At the DFT (LDA) level, gadolinium-doped wurtzite AlN (25% of cation sites) (stress-free, single Al36Gd12N48 special quasirandom structure, collective polarization reversal through the hexagonal-BN-like intermediate) (remark: the same calculation in r2SCAN+rVV10 missed its lab check; real films switch at far lower fields) shows an intrinsic coercive field from max. dE/dP along the path, forward switching of 26.6 MV/cm and an intrinsic coercive field for backward switching, from the steepest slope of the energy path of 24.2 MV/cm.
At the r2SCAN+rVV10 level, polar orthorhombic (space group No. 29) ZrO2 co-substituted with La (6.25% of cation sites) and Ce (3.12% of cation sites) plus compensating O-site vacancies (1.56% of O sites) (zero stress, single Zr29La2CeO63 SQS, homogeneous polarization switching via Pbcm, O ions crossing the cation planes) (remark: this method missed its lab check; real films switch at far lower fields) shows an intrinsic coercive field from max. dE/dP along the path, forward switching of 13.4 MV/cm and an intrinsic coercive field for backward switching, from the steepest slope of the energy path of 13.7 MV/cm.